Q: What does r²SCAN give for tetragonal Cs2PdHg2H4 (space group I4/mmm, No. 139)?
A: The energy above hull is 54 meV/atom, the cohesive energy is 1.99 eV/atom, the density is 5.90 g/cm³ and the formation energy with spin-orbit coupling is -0.235 eV/atom.

Task: estimate the r2SCAN+U result for monoclinic Ca2AlWO6 (space group P2_1/c, No. 14).
Answer: quadrupole coupling size (Al) 5.77 MHz, highest NQR line (Al) 1.72 MHz, field gradient Vzz (W) 11.3 ×10²¹ V/m² and field gradient's asymmetry (W) 0.19